{"formula": "aqueous-phase [Te(HO2)(OH)3(H2O)]", "case": "square pyramidal, singlet, ligand bound by 1 O, protonated at O; ligand, in any protonation state: peroxide", "xc": "B3LYP-D4/C-PCM with 12 explicit outer waters", "Te–O(ligand) distance (mean) [angstrom]": 2.213, "mean Te–O(hydroxido) bond length [angstrom]": 1.997, "mean Te–O(aqua) distance [angstrom]": 2.704, "hydrogen-bond number NHB (donor: solute, acceptor: outer waters)": 6, "number of hydrogen bonds accepted from outer-sphere water molecules": 4}